Q: What does r²SCAN give for the interstitial-interstitial C–O complex in tungsten [Im-3m] (108-site supercell)?
A: The d(C–O) in the lowest-energy structure found is 2.51 angstrom.